Computed values

We ran r2SCAN+rVV10 with HSE06 band edges on cubic YH2(111)/cubic SrO(100) (remark: this method failed a lab check: a barrier's change between two metals on one substrate) and found that its n-SBH is 1.29 eV and its p-SBH is 3.49 eV.
We ran r2SCAN+rVV10 on a cubic AgBr(111)/trigonal La2O2S(0001) stack and found that its work of separation is 0.712 J/m2, its shortest nearest-neighbour distance across the interface is 2.24 Å and its interfacial dipole is 1.24 eV.
When P63mc BeO(0001)B on Cmc21 Si2N2O(110), fit 3 is calculated with r2SCAN+rVV10 with HSE06 band edges, the VBO (BeO − Si2N2O) is -2.79 eV and the CBO (BeO − Si2N2O) is 0.157 eV.
We ran r2SCAN+rVV10 on a hcp Tl(0001)/hexagonal AlN(10-10) stack, coincidence cell 3 (remark: this method failed a lab check: work of separation) and found that its work of separation is 0.993 J/m2.
We ran r2SCAN+rVV10 with HSE06 band edges on rhombohedral MoB2(10-14)/cubic CaS(100) (remark: this method failed a lab check: a barrier's change between two metals on one substrate) and found that its n-SBH is 1.23 eV and its p-SBH is 2.17 eV.
We ran r2SCAN+rVV10 on Fd-3m LuRh2(100) on I-42m Cu2WS4(001) (remark: this method failed a lab check: work of separation) and found that its work of separation is 1.81 J/m2.
When a cubic LiZn(111)/cubic CdF2(111) stack is calculated with r2SCAN+rVV10 (remark: this method failed a lab check: work of separation), the work of separation is 1.08 J/m2.
When MnFe4CoRh2 [P4/nmm] is calculated with r2SCAN (remark: the magnetic order is undecided), the site magnetic moment (max.) is 3.86 μ_B, the μ_0M is 2.16 T, the abs((N_↑ − N_↓)/(N_↑ + N_↓)) at E_F is 29 % and the energy gain of the FM state over the most stable alternative spin configuration is 4 meV per magnetic atom.
When Fm-3m Au(111) on I41/a CaWO4(112) is calculated with r2SCAN+rVV10 (remark: this method failed a lab check: work of separation), the work of separation is 0.491 J/m2.
We ran r2SCAN on the Lu–BP(001) interface and found that its interfacial energy σ is -0.769 J/m2.
When W2ReC3 [P-6m2] is calculated with r2SCAN, the K_0 is 415 GPa.
When a tetragonal MgF2(110)/monoclinic Lu2SiO5(10-1) stack is calculated with r2SCAN+rVV10, the work of separation is 1.12 J/m2, the shortest nearest-neighbour distance across the interface is 2.00 Å and the interfacial dipole is 0.657 eV.
We ran r2SCAN+rVV10 with HSE06 band edges on the TiC(100)/GaTe monolayer junction (remark: this method failed a lab check: a barrier's change between two contacts, against spectra) and found that its n-SBH is 0.926 eV and its p-SBH is 1.20 eV.
When TiSi2(001) (Fddd)/cubic CaS(100) is calculated with r2SCAN+rVV10 with HSE06 band edges (remark: this method failed a lab check: a barrier's change between two metals on one substrate), the n-SBH is 0.947 eV and the p-SBH is 2.45 eV.
When ordered Mg0.25Hg0.5Zn0.25S [Pmn2_1] (carriers: electrons) is calculated with HSE06, the minimum eigenvalue of the electron effective mass tensor at the HSE06 level is 0.17 m0, the maximum eigenvalue of the electron effective mass tensor at the HSE06 level is 0.19 m0, the assured conduction-band density of states effective mass at the HSE06 level is 0.18 m0, the HSE06 conduction-band complexity factor is 0.9, the assured Fermi surface complexity factor for electrons from HSE06 is 0.9 and the HSE06 minimum direct CB1–CB2 splitting near the CBM is 1.17 eV.
When a GaN channel with an amorphous AlNbO4 dielectric is calculated with dielectric-dependent PBE0 (remark: a learned potential made the glass), the calculated energy gap of the insulator is 5.87 eV.
We ran r2SCAN+rVV10 with HSE06 band edges on Ir(001) on MgF2(101) (rutile structure) and found that its n-SBH is 3.95 eV.
We ran r2SCAN with HSE06 band edges on the Al–Ge(110) interface and found that its n-SBH is 0.655 eV and its p-SBH is -0.00190 eV. In the lab, Al on Ge shows a Schottky barrier for electrons of 0.48 eV (300 K, n-type) and a Schottky barrier for holes of 0.18 eV.
When the (111) surface of Ca4Sn3Ge [Pmm2] is calculated with r2SCAN, the surface formation energy is 0.59 J/m2.
When NaSi2N3 [P3_1] is calculated with HSEsol, the calculated smallest direct band-gap energy E_g,dir is 5.64 eV, the density ρ is 3.25 g/cm^3 and the energy above the convex hull of competing phases is 35 meV per atom.
When amorphous HfSiO4 with a Pt3Ga metal gate is calculated with r2SCAN (remark: a learned potential made the glass), the work function of the separated electrode is 5.05 eV and the unrelaxed W_ad is 0.733 J/m2.
When V6C5 [P3_112] is calculated with r2SCAN, the density ρ is 5.69 g/cm^3, the energy above the convex hull of competing phases is -25 meV per atom, the cohesive energy E_c is 6.67 eV atom⁻¹ and the electronic density of states at the Fermi level N(E_F) is 0.51 per eV per atom.
When an orthorhombic LaInO3(001)/cubic SrZrO3(110) stack is calculated with r2SCAN+rVV10, the work of separation is 2.96 J/m2, the shortest nearest-neighbour distance across the interface is 2.10 Å and the interfacial dipole is -0.115 eV.
When the Ca–BP(001) interface is calculated with r2SCAN with HSE06 band edges (remark: this method failed a lab check: a barrier's change between two contacts on one III–V crystal; this method failed a lab check: a barrier's change between two nitrides or other such compounds on Si or Ge), the n-SBH is 0.641 eV and the p-SBH is 1.31 eV.